Simulation summary

Compound	Space group	Case	Theory	WF [eV]
La2Pd6P	-	(0001)-cut slab, thickness: approx. 11 Å, indexing: ordered cell, substitution: Ni for outermost Pd	DFT-PBEsol	3.71
MgRh3In2	P-3m1	(10-10) surface plane, 15.5 Å thick film	DFT (r2SCAN)	4.34